DFT results

Compound & Space group & System & Method & Remark & Result \\
\hline
amorphous Al2O3 with 7.2 OH per nm² & - & reaction OH* + EtOH → OEt* + H2O (EtOH = ethanol), 1.11 nm² cell & r2SCAN+rVV10 & not checked against measurements; one patch of a glass that a learned potential made; the slab has a lower form & final-state energy with products adsorbed, relative to reactants at infinite separation -0.56 eV; ΔE, separated reactants → separated products -0.05 eV; energy of desorption of the volatile product 0.51 eV \\
tetragonal MoSi$_2$ & I4/mmm, No. 139 & freestanding 0.68 nm (110) film, 3 monolayers & RPBE on rescaled r2SCAN geometries & not checked against measurements & E − E$_{bulk}$ per atom at 0 K 0.499 eV atom⁻¹; excess energy per unit nominal surface area at 0 K 2.00 J/m² \\
NH$_2$NH adsorbed on the Ru(0001) surface with 1.9 preadsorbed EtCp ligands per nm² & - & slab cell with a surface area of 1.59 nm² & r2SCAN+rVV10//rev-vdW-DF2 & the same calculation in rev-vdW-DF2 missed its lab check on clean surfaces & formation energy w.r.t. NH$_3$(g) + H$_2$(g) 0.49 eV \\
AlI* → Al* + I* step on the (110) surface of CoAl with mixed Al/Co termination & - & - & harmonic transition-state theory on r2SCAN+rVV10//rev-vdW-DF2 & the same calculation in rev-vdW-DF2 missed its lab check on barriers; an earlier saddle may be higher; the slab's lower magnetic state isn't used & log10 k$_f$(200 °C) in s⁻¹ 7.0; log10 k$_f$(300 °C) in s⁻¹ 7.9; log10 k$_f$(400 °C) in s⁻¹ 8.6; lg(k$_{rev}$/s⁻¹) at 300 °C, site-normalised, unit coverages 6.5; log₁₀ of the surface reaction probability per collision from the gas phase at 300 °C 0.0 \\
isolated Rh adatom at an W-alloyed A-type step edge on Rh(111) (W in alternate edge sites) & - & - & transition-state theory on RPBE with PBEsol's prefactor & the same calculation in r2SCAN+rVV10 missed its lab check on barriers; the added element's arrangement is assumed & rate constant k(25 °C) per path for hops along the step's lower edge 9.9e-07 s⁻¹; rate constant k(100 °C) per path for hops along the step's lower edge 0.0055 s⁻¹; rate constant k(250 °C) per path for hops along the step's lower edge 100 s⁻¹; rate constant k(400 °C) per path for hops along the step's lower edge 24000 s⁻¹ \\
CCCHCCC(ads) → CHCCC(ads) + C2(ads) on Mo(321) & - & - & optB88-vdW//rev-vdW-DF2 & not checked against measurements & Δ$_r$E for separately adsorbed species -0.49 eV \\
(21$\bar{3}$4) twin boundary in hcp Ti & - & - & r2SCAN & not checked against measurements & bulk cleavage energy on the grain boundary planes 4.21 J/m² \\
amorphous InGaZnO4 & - & O atom (bonded to 2 In, 1 Ga and 1 Zn; 3.78 Å from the defect) at interstitial H (charge -1; as H on metal; nearest metals Zn at 1.8 Å, Ga at 1.8 Å, In at 2.1 Å, In at 2.7 Å and Zn at 3.1 Å) & r2SCAN & such values missed their lab check; a learned potential made the glass; usually not the lowest form at this charge & ¹⁷O quadrupolar coupling constant C_Q -1.59 MHz; η (EFG) 0.41 \\
amorphous SiO$_2$ with a methylated surface, used as a model of SiOCH, having 2.8 Si-CH$_3$ and 1.4 OH per square nanometer & - & reaction Ru(dmbd)(CO)3 → Ru(dmbd)(CO)2* + CO (Ru(dmbd)(CO)3 = tricarbonyl(2,3-dimethylbutadiene)ruthenium), surface cell area 1.45 nm², p = 10 Pa & transition-state theory on ωB97M-V//r2SCAN+rVV10 & r2SCAN+rVV10 missed its lab check on sticking probabilities; one patch of a glass that a learned potential made; the slab may have a lower form & log₁₀ of the net reaction rate per surface site (s⁻¹) at 150 °C, side reactions ignored -13.3; log₁₀ of the net reaction rate per surface site (s⁻¹) at 250 °C, side reactions ignored -11.0; log₁₀ of the net reaction rate per surface site (s⁻¹) at 350 °C, side reactions ignored -9.5; log₁₀ of the net reaction rate per surface site (s⁻¹) at 450 °C, side reactions ignored -8.4 \\
zincite (ZnO) & - & complex formed by a vacant Zn site and a substitutional Ga impurity at the Zn site ($\mathrm{Va_{Zn}}$–$\mathrm{Ga_{Zn}}$), charge +1, spin 1, about Cs symmetry, nucleus: Zn with 4 O at 1.93 to 2.01 Å, 2.01 Å from the atom with the most spin, mean of 2 alike & r2SCAN on HSE06 geometries & the isotropic part lacks core polarization & isotropic hyperfine coupling constant of ⁶⁷Zn -9.90 MHz; b(⁶⁷Zn) (hyperfine convention A∥ = a + 2b) 1.30 MHz \\
gas-phase ion-pair formation e⁻ + Mo(NMe2)3 → Mo(NMe2)2⁺ + NMe2⁻ + e⁻ & - & - & PBE0-D3(BJ)//ωB97X-D3(BJ) & not checked against measurements & thermochemical threshold E$_{th}$(0 K) 8.45 eV \\
H-capped Si(111) (every first-layer Si bearing a single H) & - & ordered monolayer of the alkene C14H12 (Si-H* + R-CH=CH2 → Si-CH2CH2R*, R = biphenyl-4-yl) & rev-vdW-DF2 & this kind of calculation missed its lab check & molecular areal density of lowest energy per molecule (candidates 3.13, 3.91 and 5.21) 3.91 molecules/nm² \\
tetragonal Mo$_2$N & I4$_1$/amd, No. 141 & unsupported Ø 0.46 nm nanowire with [100] axial orientation, made, 6 atoms per unit cell, composition Mo$_4$N$_2$ & r2SCAN & this method missed its lab check on elements' work functions; magnetic here, unlike the bulk, perhaps spuriously & Φ 3.44 eV \\
cubic CdTe & F$\bar{4}$3m, No. 216 & ISF lying in the (111) plane, p = 2×10²⁰ cm⁻³ & r2SCAN & not checked against measurements & fault energy per unit area 9.4 mJ/m² \\
formation of cyclo[C(CHCH)CHCHCHCH]* and H* from cyclo[C(CHCH$_2$)CHCHCHCH]* on the Ir(211) facet & - & - & harmonic transition-state theory on optB88-vdW//rev-vdW-DF2 & the same calculation in rev-vdW-DF2 missed its lab check on barriers & log10 k$_f$(200 °C) in s⁻¹ 5.8; log10 k$_f$(300 °C) in s⁻¹ 7.0; log10 k$_f$(400 °C) in s⁻¹ 7.9; lg(k$_{rev}$/s⁻¹) at 300 °C, site-normalised, unit coverages 7.8 \\
the reaction Ti(N(CH3)2)* → Ti(CH3NCH2)* + H* on N/Ti-terminated TiN(100) & - & - & rev-vdW-DF2 & the barrier may be too low, as DFT didn't follow the whole path & C-H separation at the saddle point for the dissociating bond 1.53 angstrom; rigid-slab imaginary frequency at the first-order saddle point, given as a positive number 1064 cm-1; q$_{ads}$(TS), net Bader charge 0.10 e; ZPE(TS) − ZPE(reactant state) -0.14 eV \\
gaseous GaH(OH)2⁻ & - & doublet, anion of: hydridodihydroxogallium & ωB97X-D3(BJ) & - & lowest spin population of any hydroxido ligand from Hirshfeld analysis 0.07; highest hydroxo-ligand spin population (Hirshfeld) 0.09 \\
4H-SiC & - & Al–vacancy pair moving on the Si sublattice, path: the lowest for long-range travel within one plane, charge -1 & r2SCAN & a rival form or path lies close; the pair may not be bound; the supercell may bias an open shell's anisotropy; not checked against measurements & diffusion barrier at -1.5% volume change under isotropic (hydrostatic) strain 4.912 eV; diffusion barrier at +1.5% volume change under isotropic (hydrostatic) strain 4.456 eV; E$_m$ at -2% biaxial (001) in-plane strain 5.320 eV; E$_m$ at +2% biaxial (001) in-plane strain 4.074 eV; activation energy for migration in the most favorable orientation, uniaxially stressed along [100] to -1% strain 4.831 eV; activation energy for migration in the most favorable orientation, uniaxially stressed along [100] to +1% strain 4.587 eV \\
gas-phase reaction of a free electron with CF$_3$CF=CH$_2$ to produce the negative ion CF$_3$CCH$_2$⁻ and one F atom & - & parent molecule: 2,3,3,3-tetrafluoropropene & CCSD(T)//ωB97X-D3(BJ) & not checked against measurements & thermochemical threshold E$_{th}$(0 K) 3.34 eV \\
tetragonal Ta$_2$Si & I4/mcm, No. 140 & substitutional Cl impurity at the Si site ($\mathrm{Cl_{Si}}$) & r2SCAN & not checked against measurements & ΔE$_f$ relative to the most stable Cl site (Ta-rich limit set by E$_f$ = 0 for a native defect) 0.00 eV; ΔE$_f$ relative to the most stable Cl site (Si-rich limit set by E$_f$ = 0 for a native defect) 3.15 eV; formation energy relative to the most stable Cl site, at the midpoint of the chemical potential range 0.00 eV \\
C$_2$H$_5$ on Si-terminated Mo$_3$Si(110) & - & - & RPBE//rev-vdW-DF2 & the same calculation in rev-vdW-DF2 missed its lab check & formation energy w.r.t. CH$_4$(g) + H$_2$(g) 1.37 eV \\
P diffusion along the Σ9 (221)[1-10] symmetric tilt grain boundary in fcc Cu & - & - & r2SCAN & this method missed its lab check & diffusion activation energy along [1$\bar{1}$0], including any defect formation 0.85 eV; diffusion activation energy along [11$\bar{4}$], including any defect formation 1.38 eV; change in diffusion activation energy from bulk to boundary (direction of lowest activation energy) -0.66 eV; activation energy in the easiest direction minus the bulk value, plus the segregation energy -1.26 eV \\
tetragonal TaAs & I4$_1$md, No. 109 & unsupported Ø 0.8 nm nanowire with [110] axial orientation, made, 14 atoms per unit cell, composition Ta$_7$As$_7$ & RPBE on rescaled r2SCAN geometries & this method missed its lab check on elements' work functions; partly reconstructed from the ideal cut & Φ 4.37 eV \\
Hf(C$_5$H$_5$)$_2$Cl$_2$(s) & - & molecular solid in P$\bar{1}$, primitive cell of 4 formula units, assumed to pack like the corresponding zirconium compound & r2SCAN+rVV10//rev-vdW-DF2 & the same calculation in rev-vdW-DF2 missed its lab check on differences between like compounds & magnitude of the static lattice energy (vibrations neglected) 114.9 kJ mol⁻¹; heat of sublimation at 298 K 109.6 kJ mol⁻¹ \\